Task: estimate the DFT (PBEsol) result for a (10$\bar{1}$0)-oriented slab of Nb-Co-Sn compound Nb$_{2}$Co$_{3}$Sn (thickness: approx. 9 Å, indexing: ordered cell, substitution: Ni for outermost Co).
Answer: work function Φ 4.4 eV